Calculated properties

At the r²SCAN level, a free-standing 0.97 nm diameter [10-10] nanowire of NbSi2 (P6222) (42 atoms per repeat, as Nb14Si28) shows a share of the bulk's bonds lost in the ideal cut (bonds of up to 3.14 Å) of 23 % and a share of undercoordinated atoms in the ideal cut of 71 %. At the r²SCAN level, a free-standing 0.45 nm diameter [001] nanowire of TiSi2 (Cmcm) (4 atoms per repeat, as TiSi3) shows a share of the bulk's bonds lost in the ideal cut (bonds of up to 3.1 Å) of 53 % and a share of undercoordinated atoms in the ideal cut of 100 %. According to r²SCAN, a free-standing 0.42 nm diameter [111] nanowire of TaN (Fm-3m) (10 atoms per repeat, as Ta5N5) has a share of the bulk's bonds lost in the ideal cut (bonds of up to 2.64 Å) of 53 % and a share of undercoordinated atoms in the ideal cut of 100 %. At the r²SCAN level, a free-standing 0.44 nm diameter [001] nanowire of Al3Hf (I4/mmm) (D022 structure, 8 atoms per repeat, as Al6Hf2) shows a share of the bulk's bonds lost in the ideal cut (bonds of up to 3.33 Å) of 58 % and a share of undercoordinated atoms in the ideal cut of 100 %. According to r²SCAN, an isolated [110] wire in vacuum, 0.46 nm in diameter, of triniobium aluminide (Pm-3n, cubic) (7 atoms/cell, cell formula Al2Nb5) has a share of the bulk's bonds lost in the ideal cut (bonds of up to 3.49 Å) of 62 % and a share of undercoordinated atoms in the ideal cut of 100 %.